According to DFT (r2SCAN), the (001) face of Au2GaLaSn (P4/nmm) (terminated by half a plane of Au, with Sn beneath) has a tensile surface stress τ averaged over in-plane directions of 0.8 N/m.
At the DFT (r2SCAN) level, the (20-1) face of Al2Ge4Sr3 (C2/m) (Sr-terminated, with Ge beneath) shows a tensile surface stress τ averaged over in-plane directions of -0.2 N/m.
At the DFT (r2SCAN) level, the (100) face of AlMn4Zr (F-43m) (terminated by half a plane of Al, with 2 Mn beneath) shows a tensile surface stress τ averaged over in-plane directions of -0.6 N/m.
According to DFT (r2SCAN), the (201) surface of Th3Si2 (P4/mbm) (ending in Si over Th) has a tensile surface stress τ averaged over in-plane directions of 1.3 N/m.
According to DFT (r2SCAN), the (001) face of AsRhV (Pnma) (V-terminated, with As beneath) has a tensile surface stress τ averaged over in-plane directions of 0.9 N/m.
According to DFT (r2SCAN), the (001) face of Mn2RuV3 (P4/mmm) (terminated by half a plane of Ru, with V beneath) has a tensile surface stress τ averaged over in-plane directions of 2.3 N/m.
At the DFT (r2SCAN) level, the (100) surface of Pd5SnAs (P4/mmm) (ending in half a plane of Pd2Sn over Pd3As) shows a tensile surface stress τ averaged over in-plane directions of 0.8 N/m.
At the DFT (r2SCAN) level, the (101) surface of Ca2Co6P5 (I4/mmm) (ending in Co over P, P, Co and Ca) shows a tensile surface stress τ averaged over in-plane directions of 0.0 N/m.
According to DFT (r2SCAN), the (11-20) face of Al2Fe7 (P-3m1) (Al2Fe7-terminated, with Al2Fe7 beneath) has a tensile surface stress τ averaged over in-plane directions of 1.3 N/m.
At the DFT (r2SCAN) level, the (10-11) face of As2BaCu4 (R-3m) (Cu-terminated, with As beneath) shows a tensile surface stress τ averaged over in-plane directions of 0.5 N/m.
At the DFT (r2SCAN) level, the (101) face of RhVZn (P4/nmm) (terminated by half a plane of Rh, with VZn beneath) shows a tensile surface stress τ averaged over in-plane directions of 4.2 N/m.
According to DFT (r2SCAN), the (001) surface of Sc4BBi2 (I4/mmm) (ending in Sc over Bi) has a tensile surface stress τ averaged over in-plane directions of 0.8 N/m.
At the DFT (r2SCAN) level, the (101) face of BiTi2 (I4/mmm) (terminated by half a plane of Ti, with Bi beneath) shows a tensile surface stress τ averaged over in-plane directions of 0.5 N/m.
At the DFT (r2SCAN) level, the (10-10) surface of In6Bi (R-3) (ending in In over In and In) shows a tensile surface stress τ averaged over in-plane directions of -0.1 N/m.
At the DFT (r2SCAN) level, the (001) face of C5Hf6O (C2/m) (terminated by half a plane of C2O, with 3 Hf beneath) shows a tensile surface stress τ averaged over in-plane directions of -1.1 N/m.
According to DFT (r2SCAN), the (10-11) surface of SrRuO3 (R-3c) (ending in half a plane of Ru over O) has a tensile surface stress τ averaged over in-plane directions of -2.3 N/m.